First-principles data

crystal & symmetry & case & functional & off-diagonal share of the phonon thermal conductivity at 300 K (BTE, machine-learned force field, mass of one atomic species changed) [%] & four-phonon scattering fraction for heat-carrying phonons at 300 K (BTE, MLIP, one element's mass changed) [%] & mean free path above which phonons carry half of the heat at 300 K (Boltzmann transport equation, machine-learned potential, altered mass for one element) [nm] \\
\hline
Y$_{2}$Mg$_{3}$P$_{4}$ & P3m1 & temperature: 300, mass of: Y, mass: 159.0 & Boltzmann equation in PET-MAD, on a structure that the potential relaxed and DFT didn't, with Y's mass set to 159 & 5 & 8 & 51.6 \\
CsTaB$_{2}$O$_{6}$ & R-3m & temperature: 300, mass of: Cs, mass: 39.1 & Boltzmann equation in PET-MAD, on a structure that the potential relaxed and DFT didn't, with Cs's mass set to 39.1 & 22 & 26 & 2.5 \\